Simulation summary

Q: What does ωB97M-V/SMD//B3LYP-D4 give for the aqueous cleavage of the Ga-O bond of Ga(OH)2(H2O)-OGa(OH)2(H2O) (a cluster model of Ga2O3) by HO2⁻ (keeping its O-O bond) (3 further explicit waters, etchant at 1 mol/L, an alternative to the lowest path found, a path on which the metal first binds the new group) (remark: this method missed its lab check; the metal has fewer neighbors than in many solids, so may react far more easily than its film; the metal may hold too few waters; ωB97M-V's barriers on metals are below measured ones; forms with a further bridge, which can be much lower, were left out)?
A: The Gibbs free energy of activation ΔG‡ at 25 °C for the greatest climb from the reactants or any previously reached minimum is 47.5 kJ mol⁻¹.

Q: What does PBEsol on HSE06 geometries give for C_O in monoclinic HfO2 (charge +1, spin 1/2, on the O site with 3 Hf at a mean 2.08 Å, about C1 symmetry, nucleus: Hf with 7 O at 2.05 to 2.24 Å, 3.03 Å from the atom with the most spin)?
A: The Voronoi atomic spin population ρ is 0.012 electrons.

Q: What does r2SCAN on r2SCAN+rVV10 geometries give for a C atom (in C9H21HfO3; bonded to H, O and 2 C; one of 3 alike) of the adsorbed product of the step O-H* + Hf(OiPr)4 → O-Hf(OiPr)3* + iPrOH on hydroxylated α-cristobalite SiO2(101) (single silanols, 4.9 OH/nm²) (coverage 0.61 × 10¹⁴ cm⁻²) (remark: the product may have lower forms)?
A: The C Bader charge (ground state) is 0.57 e, the net Bader charge of the core-ionized carbon atom, core-hole charge included is -0.51 e, the extra electrons in the adsorbate's Bader volumes with the core hole relative to the ground state (overestimate of charge transfer) is 0.09 and the initial-state C 1s CLS range over like atoms (max − min) is 0.07 eV.

Q: What does rev-vdW-DF2 give for W-site Y in free-standing 2H-WS2 single layer (remark: such values missed their lab check)?
A: The transition level ε(+/0) measured from the VBM is -0.17 eV, the transition level ε(+/0) measured down from the CBM is 2.03 eV, the position of the +1/0 defect transition level relative to E_vac is -6.09 eV, the transition level ε(0/−) measured from the VBM is 0.67 eV, the transition level ε(0/−) measured down from the CBM is 1.19 eV and the position of the 0/-1 defect transition level relative to E_vac is -5.26 eV.

Q: What does a collision-limit estimate on CCSD(T)//PBE0-D3(BJ) give for the gas-phase reaction Zr(NHiPr)(NMe2)3 → Zr(NMe2)3 + NHiPr (remark: not checked against measurements)?
A: The log10 k∞ (s⁻¹), upper bound, 200 °C is -24.0, the log10 k∞ (s⁻¹), upper bound, 300 °C is -16.3 and the log10 k∞ (s⁻¹), upper bound, 400 °C is -10.9.

Q: What does DFT-LDA give for wurtzite GaN with Ca on 25% of the cation sites and Ti on 25% of the cation sites (stress-free, one quasi-random Ga24Ca12Ti12N48 cell, single domain) (remark: not checked against measurements)?
A: The piezoelectric stress constant e33 is 1.65 C/m2, the piezoelectric stress constant e31 is -0.51 C/m2, the piezoelectric stress constant e15 is -0.29 C/m2 and the effective piezoelectric stress coefficient e31,f of a clamped film is -1.53 C/m2.

Q: What does r2SCAN ΔSCF give for a Zr atom (bonded to 6 O at 2.06 to 2.38 Å; 2.1 Å from the defect's centre; 2.8 Å into the orthorhombic Hf0.5Zr0.5O2 from the electrode's outer plane that the polarization points away from) at an O vacancy (3.8 Å into the orthorhombic Hf0.5Zr0.5O2 from the electrode's outer plane that the polarization points away from) in a stack of o-Hf0.5Zr0.5O2 layer with TiN(111) contacts on both sides and a surplus of 5.6 O atoms per nm² (remark: atoms' shifts narrowly missed their lab check; one small model of the interface; the oxide has a head-to-head domain wall; a final state screened by an electron from the metal, up to 1 eV under the poorly screened one; the oxide's binding energies are probably too high)?
A: The Zr 3d core-level shift relative to the free ZrF4 molecule (solid BE from EF, molecular BE from E_vac) is -9.38 eV.

Q: What does harmonic transition-state theory on r2SCAN+rVV10//rev-vdW-DF2 give for the reaction cyclo[CH2CH2CH2CHCH]* → cyclo[CH2CH2CHCHCH]* + H* on Ru(10-15) (remark: the same calculation in rev-vdW-DF2 missed its lab check on barriers)?
A: The base-10 logarithm of the forward reaction rate constant in s⁻¹ at 200 °C is 12.3, the base-10 logarithm of the forward reaction rate constant in s⁻¹ at 300 °C is 12.5, the base-10 logarithm of the forward reaction rate constant in s⁻¹ at 400 °C is 12.6, the log₁₀(k_−1/s⁻¹), reverse step, per site with θ = 1 for each reacting adsorbate, T = 300 °C is 6.8 and the log₁₀ of the surface reaction probability per collision from the gas phase at 300 °C is 0.0.

Task: estimate the ωB97M-V//r2SCAN+rVV10 result for the reaction Si-H* + aniline → Si-NHPh* + H2 on Si(100)-(2×1), with one NH2 and one H on each dimer, and every NH2 on the same side of the row (1.18 nm² cell) (remark: r2SCAN+rVV10 missed its lab check on barriers).
Answer: reaction barrier from the adsorbed state 2.08 eV and ΔE‡ relative to the separated reactants 1.40 eV

Q: What does ωB97M-V/C-PCM//B3LYP-D4 give for the aqueous-phase reaction between H2O2 and Ge(OH)2(OGeH3)2 forming Ge(OH)2(OOH)(OGeH3) and GeH3(OH) (in pure water, 1 M undissociated molecules, continuum solvation only) (remark: checked against only a few measurements)?
A: The G(products) − G(reactants) at 25 °C is 19.1 kJ mol⁻¹.

Q: What does r2SCAN+rVV10 give for a gain peak (mostly the Ge-H stretch of GeH bonded to three Ge) in the infrared difference spectrum (after less before, reacting groups only, field normal to the surface, 20 cm-1 line width) of the step O-H* + Hf(NMe2)4 → O-Hf(NMe2)3* + HNMe2 on Ge(100)-(2×1) with 0.5 ML OH and 0.5 ML H (one of each on every dimer, OH all on one side of the row) (1.3 nm² per periodic cell) (remark: the product may have lower forms)?
A: The harmonic vibrational wavenumber ν̃ is 2091 cm⁻¹.

Q: What does r2SCAN ΔSCF on r2SCAN+rVV10 geometries give for a C atom (in C6H13S; bonded to 2 H and 2 C; one of 4 alike) of reacted HexSH (split into C6H13S (on Mo) and H (on Mo)) on clean Mo(110) (coverage 0.89 × 10¹⁴ cm⁻²) (remark: its lab check passed, but had no case like this; other products may be lower)?
A: The C 1s BE (vs. EF, one-point calibration to experiment) is 284.67 eV.